r2SCAN with spin–orbit coupling run on MnFeRu2 [#123] finished: orbital moment μ_L of Mn for b-axis magnetisation = 0.026 μ_B, orbital moment μ_L of Fe for b-axis magnetisation = 0.062 μ_B, orbital moment μ_L of Ru for b-axis magnetisation = 0.012 μ_B, orbital magnetic moment of manganese with spins along the a axis = 0.026 μ_B, orbital magnetic moment of iron with spins along the a axis = 0.059 μ_B, orbital magnetic moment of ruthenium with spins along the a axis = 0.011 μ_B
DFT-r2SCAN run on LiCm2OsO6 [P21/c] finished: EFG V_zz (Os) = 3.32 ×10²¹ V/m², EFG asymmetry parameter η at the Os site = 0.47
r2SCAN+U run on NiSO4·H2O [C2/c], at 300 K finished: frequency ω at which the normalized cumulative κ_L reaches 90% = 188 1/cm
DFT-r2SCAN run on W3Al/SiO2 (remark: a learned potential made the glass) finished: unrelaxed work of separation = 1.248 J/m2
DFT-r2SCAN run on LaRhAu [#14] finished: EFG asymmetry parameter η at the La site = 0.79
DFT-r2SCAN run on MgZrWO6 [#102], T = 300 K finished: percent 4-phonon contribution to τ⁻¹ of heat-carrying phonons = 18, percent of lattice heat conduction due to interband phonon tunneling = 23
r2SCAN shifted to the HSE06 gap run on Li2HgAlF8 [#65] finished: n at 589 nm = 1.53
DFT-r2SCAN run on PdAu2Zn6 [#71] finished: magnitude of e²qQ/h at the Au site = 191 MHz, highest zero-field quadrupole resonance frequency of the Au nuclei = 96.1 MHz
DFT-r2SCAN run on BaCaGa [#12] finished: D(E_F) = 0.54 per eV per atom
DFT-r2SCAN run on CsSi(P2O7)F [#4] finished: one-dimensional r.m.s. amplitude of vibration of cesium atoms at 0 K = 0.048 Å, one-dimensional r.m.s. amplitude of vibration of silicon atoms at 0 K = 0.042 Å, one-dimensional r.m.s. amplitude of vibration of phosphorus atoms at 0 K = 0.040 Å, one-dimensional r.m.s. amplitude of vibration of oxygen atoms at 0 K = 0.057 Å, one-dimensional r.m.s. amplitude of vibration of fluorine atoms at 0 K = 0.060 Å
DFT-PBEsol run on MgCu2 Laves phase finished: single-crystal elastic constant C33 = 150 GPa, single-crystal elastic constant C44 = 51.5 GPa, single-crystal elastic constant C66 = 51.5 GPa; vs experiment: C44 42.3 GPa
r2SCAN with spin–orbit coupling run on CaCrFeP2 [#119] finished: orbital moment per Cr atom (M ∥ c) = -0.004 μ_B, orbital moment per Fe atom (M ∥ c) = 0.037 μ_B, orbital magnetic moment of chromium with spins along the a axis = -0.014 μ_B, orbital magnetic moment of iron with spins along the a axis = 0.063 μ_B
DFT-r2SCAN run on Mg3P2 [Ia-3], at 600 K finished: frequency ω at which the normalized cumulative κ_L reaches 50% = 56 1/cm, frequency ω at which the normalized cumulative κ_L reaches 90% = 136 1/cm
r2SCAN with HSE06 band edges run on Ca4LaO(BO3)3 [Cm], Ca on La's site, in the growth that favours it most (remark: further charges may be stable) finished: formation energy for E_F in the middle of the band gap = -0.58 eV
r2SCAN with spin–orbit coupling run on Ni3Ti-type TiPt3 (remark: The undoped crystal's own electrons and holes change the coefficient by 10 μV/K or more up to 10²¹ per cm³ at 300 K, up to 10²¹ at 600 K and up to 10²¹ at 900 K, and the second set's often at heavier doping and lower temperature too. Those values, of which some even have their sign reversed, hang on the overlap, and on giving electrons and holes the same relaxation time) finished: intrinsic Seebeck coefficient at 300 K with DOS scattering = 1 μV K⁻¹
DFT-r2SCAN run on CaNiN [P42/mmc] finished: E_form = -0.77 eV atom⁻¹